DFT results

Formula, System, Functional, Net spin on the atom (in its Voronoi cell) [electrons]
Si-I, "Feᵢ-B_Si pair, charge +1, spin 2, about Cs symmetry, nucleus: Si with 4 Si at 2.37 to 2.45 Å and 1 Fe at 2.49 Å, 2.49 Å from the atom with the most spin", PBEsol on HSE06 geometries, 0.082